DFT results

At the rigid-ion Morse (force field) level, Sc₂ZnGeO₆ [R3] (strained +5.4% in shear between [112̄0] and [11̄00]) shows an E_strained − E_unstrained of 9.837 meV atom⁻¹ and a τ of 5.404 GPa.